* RbTl5S3 (Cm, monoclinic): HSE06 calculated electronic band gap 1.71 eV
* LuScNiSi2 (C2/m, monoclinic): r²SCAN calculated electronic band gap 0.00 eV
* K3BP2 (C2/c, monoclinic): HSE06 calculated electronic band gap 2.41 eV
* VSe4 (C2/c, monoclinic): HSE06 calculated electronic band gap 1.79 eV
* HgAu2(CN)4 (C222, orthorhombic): r2SCAN+rVV10 calculated electronic band gap 1.58 eV
* Na2CuP (Cmcm, orthorhombic): HSEsol calculated electronic band gap 1.25 eV
* bismuth orthoborate (P21, monoclinic): HSE06 calculated electronic band gap 4.00 eV
* wurtzite-stannite Li2CdGeS4: HSE06 calculated electronic band gap 3.51 eV; vs measured: band gap 3.15 eV
* KAg2As (I41/amd, tetragonal): HSEsol calculated electronic band gap 0.85 eV
* Np3Ru2Hg (P4/mmm, tetragonal): GGA-PBE calculated electronic band gap 0.00 eV
* Ga2TeS2 (I41md, tetragonal): DD-RSH-CAM with spin-orbit coupling calculated electronic band gap 3.36 eV
* NaNi3GaO5 (P21/m, monoclinic): r²SCAN calculated electronic band gap 2.14 eV